Formula, System, Functional, Remark, Result
a-InGaZnO₄, "O atom (bonded to 2 In and 2 Zn; 3.41 Å from the defect) at interstitial H (charge -1; as a hydroxyl; nearest metals Zn at 2.3 Å, Ga at 2.4 Å, Zn at 2.6 Å, Ga at 2.7 Å and Zn at 2.7 Å)", r2SCAN meta-GGA, "such values missed their lab check; a learned potential made the glass; the structure isn't a minimum in HSE06; it may ionize in a larger cell; metals trap two of the electrons, and in HSE06 such forms are almost never as stable as charge +1; includes a lasting rearrangement of the glass", quadrupole coupling C_Q of ¹⁷O 1.75 MHz; field-gradient asymmetry η 0.44
a-Ga₂O₃, "O atom (bonded to 3 Ga; 2.99 Å from the defect) at an O vacancy (charge 0; the missing O was bonded to 3 Ga; nearest metals Ga at 1.3 Å, Ga at 1.7 Å, Ga at 2.4 Å, Ga at 3.3 Å and Ga at 3.7 Å)", HSE06 on r2SCAN geometries, such values missed their lab check; a learned potential made the glass, quadrupole coupling C_Q of ¹⁷O 4.52 MHz
amorphous 1:2:1 indium-gallium-zinc oxide, "O atom (bonded to 1 In, 1 Ga and 2 Zn at 1.95 to 2.15 Å), defect-free, quenched sample 3", r2SCAN meta-GGA, such values missed their lab check; a learned potential made the glass, quadrupole coupling C_Q of ¹⁷O 2.32 MHz; field-gradient asymmetry η 0.31